Computed values

Formula  Space group  System  Method  Remark  Result
Ni(111) with an adatom  -  added Ni atom (originally bonded to 3 Ni) carrying 2 HCOO, 1.30 nm² cell  r2SCAN+rVV10  a state may be metastable  Bader charge of the Ni atom 0.62 e; total Bader charge of the ligands -1.35 e; outward displacement of the Ni atom 0.01 Å; length of the Ni atom's shortest bond to the surface 2.27 Å; number of the Ni atom's remaining bonds to the surface 3
Ni on W's site beside an adatom of H in free-standing monolayer 2H-WSe2  -  -  HSE06  such sites, shapes and spins missed their lab check  Bader charge of the Ni atom (charge -2) 0.39 e; distance from the H atom to its nearest neighbour, Se (charge -2) 1.49 Å; height of the H atom above the sheet's outer atomic plane (charge -2) 1.16 Å; Bader charge of the H atom (charge -2) -0.13 e
InAl3As4  P-43m  Ni on In's site, an ordered alloy  r²SCAN  -  Bader charge of the Ni atom (defect charge 0) 0.41 e; Bader charge of the Ni atom (defect charge -1) 0.42 e; Bader charge of the Ni atom (defect charge -2) 0.23 e